NiH (space group Fm-3m) | r2SCAN meta-GGA | density of states within about 0.2 eV of the Fermi level: 0.397 states/eV per atom | mean Fermi velocity: 4.321 10⁵ m/s
orthorhombic CoFe (space group Cmmm), (100) surface plane, 8.3 Å film | GGA-PBEsol | density of states within about 0.2 eV of the Fermi level: 1.036 states/eV per atom | spin polarisation near the Fermi level: -70.31 % | largest spin moment on one atom: 2.861 μB
WC-type NbN, (11-20) surface plane, 4.4 Å film | GGA-PBE | density of states within about 0.2 eV of the Fermi level: 0.781 states/eV per atom
tetragonal PdPb2 (space group I4/mcm), (101) surface plane, 9.1 Å film | DFT-LDA (remark: doubtful) | density of states within about 0.2 eV of the Fermi level: 0.550 states/eV per atom